DFT results

AlSr2SbO5 (P212121, No. 19)
functional: r2SCAN
density: 5.05 g/cm³
energy above competing phases: 131 meV/atom
cohesive energy: 5.31 eV/atom

MgGe2Bi2 (R-3m, No. 166)
functional: r2SCAN+rVV10
density: 7.41 g/cm³
energy above competing phases: 180 meV/atom
cohesive energy: 2.93 eV/atom
states at Fermi level: 0.26 per eV per atom

TbTiVN4 (P21/c)
functional: r2SCAN
density: 5.78 g/cm³
energy above competing phases: 86 meV/atom

Zn3Ba3N4 (P-62m, No. 189)
functional: r2SCAN
density: 4.85 g/cm³
energy above competing phases: 315 meV/atom
cohesive energy: 3.20 eV/atom

W9C (Amm2)
functional: r2SCAN
density: 18.60 g/cm³
energy above competing phases: 93 meV/atom
cohesive energy: 7.88 eV/atom
states at Fermi level: 0.36 per eV per atom

ZrHfNi2S6 (P3m1, No. 156)
functional: r2SCAN+rVV10
density: 5.03 g/cm³
cohesive energy: 5.32 eV/atom
states at Fermi level: 0.256 per eV per atom

ZrFeO4 (P1, No. 1)
functional: r2SCAN+U
density: 4.86 g/cm³
energy above competing phases: 73 meV/atom

AgIn(SeO4)2 (C2/m)
functional: r2SCAN
density: 4.82 g/cm³
energy above competing phases: 1 meV/atom
cohesive energy: 3.64 eV/atom